DFT results

DFT-r2SCAN predicts that the (113) surface plane of Ru4ZnSi3 (space group P4/mmm) has a work function of 4.65 eV.
DFT-r2SCAN gives the (001) surface plane of MnP-type platinum monogermanide (space group Pnma) a work function of 4.76 eV.
DFT-PBEsol gives the (130) surface plane of tantalum monoboride (space group Cmcm) a work function of 4.71 eV. As measured, TaB (Cmcm) has a work function of 2.9 eV.
DFT-r2SCAN gives the (210) surface plane of ZrCuSi (space group Pnma) a work function of 4.23 eV.
DFT-r2SCAN gives the (112) surface plane of HfTi2Al (space group I4/mmm) a work function of 4.28 eV.
DFT-r2SCAN gives the (211) surface plane of CsCl-type CaPd a work function of 2.82 eV.
r2SCAN+rVV10 gives the (113) surface plane of MnTaN2 (space group Cmcm) a work function of 4.17 eV.
DFT-r2SCAN predicts that the (10-13) surface plane of Hf2BN (space group P63/mmc) has a work function of 3.76 eV.
DFT-PBEsol predicts that the (001) surface of LaNiGa (space group P4/nmm) (no spin) has a work function of 2.27 eV.
DFT-r2SCAN gives the (113) surface plane of RhIrP (space group P42/mmc) a work function of 5.02 eV.
DFT-r2SCAN predicts that the (111) surface of TiGe2 (space group Cmcm) has a work function of 4.52 eV.
r2SCAN+rVV10 gives the (01-12) surface of BiSe2 (space group P-3m1) a work function of 5.12 eV.